DFT results

Ca6CBi2 (P4/mmm) | HSE06 | theoretical direct band gap: 0.57 eV